Calculated properties

Q: What does PBEsol give for a substitutional Mn dopant in α-Co (space group #194) (on 1 of 36 sublattice sites)?
A: The substitution energy is 0.6 eV.

Q: What does PBE+D3(BJ) give for the neutral Ga vacancy in ordered Ga0.5Al0.5Sb (space group #160) (28 atoms per supercell)?
A: The computed widest gap near the Fermi level is 0.356 eV and the computed gap between filled and empty levels is 0.000 eV.

Task: estimate the PET-MAD-S 1.6 (machine-learned potential) result for In3Ga3SbAs5 (space group #8).
Answer: volume 27 Å³/atom

Q: What does PBE give for a neutral Cl vacancy in ReNCl4 (space group I4) (24-atom cell, from the pure elements) (remark: doubtful: it includes the strain energy of another functional's geometry)?
A: The defect formation energy is 1.2 eV.

Q: What does PBEsol give for Ga replacing Si in calcium aluminum silicide CaAl2Si2 (space group #164) (x_Ga = 16.7%)?
A: The density of states within about 0.4 eV of the Fermi level is 0.241 states/eV per atom.

Q: What does PBEsol give for TaNbW2S5O3 (space group Cm)?
A: The density of states within about 0.4 eV of the Fermi level is 0.383 states/eV per atom and the energy of mixing from TaNbW2O8 and TaNbW2S8 in the Cmm2 structure is 115.1 meV/atom.

Task: estimate the PBE+D3(BJ) result for TiSn3Si4S16 (space group #119).
Answer: volume 23 Å³/atom

Task: estimate the LAK result for the neutral Ga vacancy in indium gallium nitride InGa2N3 (space group #119) (30-atom simulation cell, with respect to the elemental phases) (remark: doubtful: it includes the strain energy of another functional's geometry).
Answer: defect formation energy 7.3 eV

Q: What does PBE give for a (11-20) film of calcium nitride Ca2N (≈9 Å thick, Ca → Ba substitution at the outermost Ca sites)?
A: The density of states within about 0.2 eV of the Fermi level is 0.351 states/eV per atom.

Task: estimate the r²SCAN result for ThGe2 (space group Cmcm).
Answer: volume 24 Å³/atom

Task: estimate the PBEsol result for Mg replacing Zn in ordered Cd0.5Zn0.5Se (space group #115) (on 1 of 8 sublattice sites).
Answer: lattice constant a 4.146 Å, lattice constant c 5.925 Å, mean distance from the doped site to its 4 nearest neighbours 2.570 Å and change in volume per atom 0.954 %

Q: What does PBEsol give for the palladium nickel tin germanide Pd4Ni2Sn2Ge (space group #6) (remark: doubtful: the cell and its end members may not have kept one structure)?
A: The energy of mixing from Pd4Ni2Ge3 and Pd4Ni2Sn3 in the Amm2 structure is 28.91 meV/atom.

Q: What does PBE give for ordered GaP0.25As0.75(11-20) (space group #160) (10.1 Å slab)?
A: The mean distance to the nearest neighbour is 2.431 Å, the distance between the film's outermost nuclei is 8.642 Å and the shortest distance between two atoms is 2.341 Å.

Measurements on Ni (Fm-3m) find a shear modulus of 77 GPa (approximate), a Young's modulus of 200 GPa (fcc, 298 K), a C11 of 250.8 GPa (single crystal, 298 K), a C12 of 147.3 GPa (cubic, single crystal, 298 K), a C44 of 118.5 GPa (298 K) and a Poisson's ratio of 0.32 (fcc, polycrystal, derived from measured elastic moduli).
Q: What does MACE-MPA-0 (machine-learned potential) give for fcc Ni?
A: The shear modulus (Hill average) is 94.92 GPa, the Young's modulus (Hill average) is 248.4 GPa, the elastic constant C11 is 290.1 GPa, the elastic constant C12 is 179.1 GPa, the elastic constant C44 is 136.0 GPa and the Poisson's ratio (Hill average) is 0.308.

Task: estimate the PBEsol result for In substituting for Ge (next to 4 Ge) in SnGe2 (space group P3m1) (1 in 16).
Answer: density of states within about 0.4 eV of the Fermi level 0.146 states/eV per atom

Task: estimate the PBEsol result for LaGa6 intermetallic (space group #125) (remark: doubtful).
Answer: density of states within about 0.4 eV of the Fermi level 0.164 states/eV per atom

Q: What does PBE give for In replacing Sn (next to 2 Pb and 2 Sn) in tin lead silicide Sn2PbSi (space group #25) (x_In = 25%)?
A: The density of states within about 0.4 eV of the Fermi level is 0.263 states/eV per atom.

Task: estimate the PBE result for zinc-blende Si0.5Ge0.5 (space group #216).
Answer: volume 22 Å³/atom

Task: estimate the HSE06@PBE result for a sheet of YBiSSe2 (space group R3m) (2 layers) (remark: doubtful).
Answer: ionization energy 5.1 eV

As measured, bulk CdSe (sphalerite, F-43m) has a band gap of 1.7 eV (300 K, direct).
Task: estimate the HSEsol result for zinc-blende CdSe(110) (8.8 Å slab).
Answer: computed band gap 2.2 eV

Task: estimate the PBEsol0 result for a neutral Al vacancy (site 2 of 3) in GaAl6BP8 (space group P-42m) (32-atom cell) (remark: doubtful: the moment doesn't fit the electron count, so bands are partly filled on this k-mesh).
Answer: computed widest gap near the Fermi level 1.050 eV, computed gap between filled and empty levels 0.000 eV, net spin moment of the cell 0.750 μB and largest spin moment on one atom 0.077 μB

Q: What does r²SCAN give for the (111) surface of K2S (space group Fm-3m) (12.9 Å film)?
A: The surface energy is 0.2 J/m2.

Q: What does PBEsol give for Y replacing Li in B2 LiHg (on 1 of 16 sublattice sites)?
A: The density of states within about 0.4 eV of the Fermi level is 0.342 states/eV per atom.

Task: estimate the optB88-vdW result for TiMoSi4 (space group F222).
Answer: density of states within about 0.4 eV of the Fermi level 0.377 states/eV per atom